Computed values

Within DD-RSH-CAM+SOC, LuYLi6As4 (C2/m, No. 12) (+1% (100) biaxial strain) is found to have a theoretical bandgap of 0.56 eV.
Within r²SCAN, Mg2SrAsSb (P3m1, No. 156) is found to have a ρ of 3.994 g/cm^3, an avg. NN distance r_NN of 2.844 Å, an a-axis lattice constant of 4.570 Å, a cell parameter along the c axis of 7.653 Å and an avg. NN distance at the Sr site (6 neighbors) of 3.306 Å.
TlTeS (P1, No. 1) (+1.5% (001) biaxial strain) was studied in r2SCAN+SOC, where its total energy per atom referenced to zero strain equals 0.900 meV per atom and its average of the two in-plane principal stresses (tension taken as positive) equals 0.304 GPa.
RbAlPH (P63mc) was studied in B3LYP+SOC, where its volume equals 22.5 A^3/atom.
Within r²SCAN, Al8CdCaO14 (C2, No. 5) (under uniaxial strain of +0.75% in the [010] direction) is found to have an a-axis lattice constant of 12.69 Å, a cell length b of 8.937 Å, a cell parameter along the c axis of 5.417 Å, a ρ of 3.327 g/cm^3, an avg. NN distance r_NN of 1.795 Å and a shortest O nearest-neighbour distance of 1.729 Å.
Within HSE06, RuW3 (Immm, No. 71) (remark: doubtful: it includes the strain energy of another functional's geometry) is found to have an E_form of 0.16 eV per atom.
Within PBEsol, ScAlN2 (Pmc21) is found to have an a-axis lattice constant of 3.398 Å, a cell length b of 6.103 Å, a cell parameter along the c axis of 4.513 Å, a ρ of 3.547 g/cm^3 and an avg. NN distance r_NN of 1.938 Å.
Within SevenNet-l3i5 (machine-learned potential), AgYCa2Se4 (P2/m, No. 10) is found to have an E_form of -1.58 eV per atom.
AlMoC (P4/nmm, No. 129) (constrained to the NbAlC lattice) was studied in HSE06, where its theoretical bandgap equals 0.00 eV.
Zr3SSe5 (P3m1, No. 156) (at p = 2 GPa) was studied in GFN1-xTB (tight binding) (remark: doubtful: it relaxed to a cell whose proportions differ from the given one's by over 8%; without LO-TO splitting), where its top zone-centre optical mode equals 262 cm⁻¹.
In3Zn3Pt2PdZr3 (Imm2, No. 44) was studied in PBEsol, where its volume equals 17.5 A^3/atom.
TiY3B8 (P6/mmm, No. 191) was studied in r²SCAN, where its bulk modulus B_0 equals 182 GPa.
Au2LaSi2 (I4/mmm, No. 139) was studied in vdW-DF2 (remark: without LO-TO splitting), where its top zone-centre optical mode equals 387 cm⁻¹.
Within PBEsol, LuInAl2O6 (P-3m1) is found to have a hole effective mass (harmonic mean over directions) of 1.763 m₀, a VRH shear modulus G of 91.89 GPa, a polycrystalline Young's modulus (Hill) of 238.1 GPa, a second-order elastic constant C11 of 290.2 GPa and a second-order elastic constant C12 of 138.1 GPa.
Within r²SCAN, K2H6GeO6 (R-3) is found to have an electron band mass of 0.43 m₀.
Within AM05, In3Nb5 (Cmmm, No. 65) is found to have an electronic DOS in a window of about ±0.2 eV centered on the Fermi energy of 0.660 states/eV per atom.